PET-MAD-S 1.6 (machine-learned potential) predicts that TaNb5W2 (I4/mmm) has an arithmetic mean of the Voigt and Reuss shear moduli of 41.47 GPa, a Hill Young's modulus EH of 113.0 GPa, a C11 of 193.1 GPa, a C12 of 108.6 GPa, a C13 of 111.0 GPa and a C33 of 185.8 GPa. hybrid DFT (HSE06) gives Hf substituting for La in LaAl3O6 (C2/c) (1 in 4) a theoretical maximum bandgap in the neighbourhood of the Fermi energy of 4.591 eV, a theoretical highest occupied to lowest unoccupied eigenvalue gap of 0.793 eV and a total spin moment ms of the cell of 1 μB. hybrid DFT (HSE06) predicts that a La substitutional on Sc in Sc2C (P-3m1) (1/18 substitution) has a density of states N(E) averaged over approximately EF ± 0.4 eV of 0.563 states/eV per atom. PET-OMat-S (machine-learned potential) predicts that Ir substituting for Rh in LiRhGa2 (Fm-3m) (1 in 8) has a ΔE_sub of 0.16 eV. hybrid DFT (HSE06) gives an As substitutional on Ti in TiSi2 (P3212) (1/9 substitution) a ΔE_sub of 4.25 eV. r²SCAN+SOC gives the ZrGe(0 1 0) surface (Cmcm) (slab thickness = 20.1 Å) a density of states N(E) averaged over approximately EF ± 0.2 eV of 0.498 states/eV per atom. HSE12s gives the LaZrSbO6(11-20) surface (P312) (slab thickness = 5.4 Å) a theoretical band gap of 4.60 eV. BEEF-vdW gives a Cd substitutional on Ag in Ag2HgSnSe2Te2 (C2) (1/8 substitution) (remark: doubtful: it includes the strain energy of another functional's geometry) a ΔE_sub of -0.56 eV. DFT (r2SCAN) gives Cd6SSe2Te3 (Pmm2) a cell length a of 4.469 Å, a unit-cell edge length b of 13.41 Å and a c-axis lattice parameter of 6.266 Å. r²SCAN+SOC gives LaY4Ag (P4/mmm) a cell volume per atom of 31.0 A^3/atom. DFT (LDA) predicts that PtNi2 (C2/m) has a net magnetization of 0.55 μB per atom. PET-OMAD-S (machine-learned potential) gives a Ge substitutional on Al (site 1 of 2) in TiPd4Al3 (R-3m) (1/12 substitution) a ΔE_sub of 1.27 eV.